Computed values

Compound & Space group & Case & measured & Theory & Result \\
\hline
Al5PAs2Sb2 & R3m & neutral Cu interstitial, 40-atom cell, from the pure elements & - & PBEsol & formation energy 1.28 eV \\
Sc4CN(010) surface & No. 12 & 9.7 Å film & - & r2SCAN & density of states within about 0.2 eV of the Fermi level 0.766 states/eV per atom \\
CoFe & R-3m & - & CoFe (wairauite, Pm-3m): density 8.2 g/cm³ & PBEsol & lattice constant a 3.957 Å; lattice constant c 4.844 Å; density 8.705 g/cm³; mean distance to the nearest neighbour 2.422 Å; mean distance from Co to its 8 nearest neighbours 2.423 Å \\
Cs2ZnSi & No. 63 & - & - & PET-MAD-S 1.6 (machine-learned potential) & lowest optical phonon at the zone centre (negative if imaginary) 39.17 cm⁻¹ \\
Cd2ZnTe3 & No. 5 & substitutional Bi on the Cd site (site 1 of 3), 12.5% Bi & - & r2SCAN & lattice constant a 14.49 Å; lattice constant b 6.392 Å; lattice constant c 9.237 Å; mean distance from the doped site to its 4 nearest neighbours 3.115 Å; change in volume per atom 2.199 % \\
Na2SnI3Cl & No. 38 & - & - & PBEsol & mean distance from Cl to its 4 nearest neighbours 2.840 Å \\
Bi4SiGeO10 & Cm & - & - & HSE06 & computed band gap 3.93 eV \\
BaIn2Ir4Sn4 & I-42m & Pb substituting for Sn, 1 in 12 & - & r2SCAN & lattice constant a 7.133 Å; lattice constant c 9.654 Å; mean distance from the doped site to its 4 nearest neighbours 2.755 Å; change in volume per atom 0.400 % \\